Calculated properties

[HSE06 on r2SCAN geometries] SiGe (F-43m) with Se on 1.56% of the Ge sites (3.7×10²⁰ cm⁻³), ordered alloy, periodic array of neutral dopants, at the undoped r2SCAN lattice, no spin-orbit coupling (remark: not checked against measurements; its carriers are neither clearly free nor bound): folding-corrected conduction band slope dE/dk relative to the undoped band's, at the energy one electron per dopant would fill up to = 0.96, Bloch character of the unfolded conduction band at the filling level for one electron per dopant atom = 73 %, selenium admixture in the conduction band at the level reached if each dopant gave one electron = 2.3 %, host CB weight on the substitution site before doping (at E_F for one electron per dopant) = 0.8 %
[hybrid DFT (HSE06)] cubic BN (boron nitride) [F-43m, cubic], C_B-V_B, charge 0, spin 1, about Cs symmetry, nucleus: B with 4 N at 1.52 to 1.59 Å, 1.52 Å from the atom with the most spin, mean of 2 alike (remark: in a test radical the isotropic part was over 25% off the all-electron value): smallest-magnitude principal value of the ¹¹B hyperfine tensor = -4.51 MHz, ¹¹B principal hyperfine component A_2 (intermediate in magnitude) = -8.40 MHz, ¹¹B principal hyperfine component A_zz (largest in magnitude) = -9.16 MHz, core contribution to A_iso(¹¹B) = 0.68 MHz